DFT results

When randomly distributed Lu_Al substitutional defects in LuAl2 (Fd-3m, No. 227) (9% of Al sites, equivalent to 5.9 per 100 total lattice sites) is calculated with PBEsol, the crystallographic density Dx is 7.09 g cm⁻³ and the volume change relative to the perfect crystal with the same number of lattice sites (uncertainty at least 0.5 percentage points) is 5.0 %. We ran HSE06 on Zn11Y3 (Immm, No. 71) (r2SCAN-relaxed structure, a < b < c) and found that its (ρ₀λ)_a, constant mean free path is 11.7 ×10⁻¹⁶ Ω m², its b-axis ρ₀λ figure of merit in the constant-mean-free-path approximation is 21.0 ×10⁻¹⁶ Ω m², its ρ₀λ product along c (constant mean free path approximation) is 18.9 ×10⁻¹⁶ Ω m² and its resistivity-mean free path product ρλ in the constant-λ approximation (from the orientationally averaged conductivity) is 16.1 ×10⁻¹⁶ Ω m². We ran r2SCAN+rVV10 on Hf(OMe)4 adsorbed on Ru(0001), with a quarter layer of O in hcp hollows (2×2) (coverage 0.99 × 10¹⁴ cm⁻², molecular state) (remark: not checked against measurements; counts from the monomer, though the vapour can be largely dimers) and found that its adsorbate binding energy Eb (more negative = stronger binding) is -2.90 eV. We ran ωB97M-V//ωB97X-D3(BJ) on gas-phase fragmentation of the CuO2⁻ anion to CuO⁻ and atomic oxygen (remark: not checked against measurements; unsure, as CCSD(T) disagrees; the double hybrid and the other functionals disagree) and found that its energy change on dissociation at 0 K is 4.48 eV.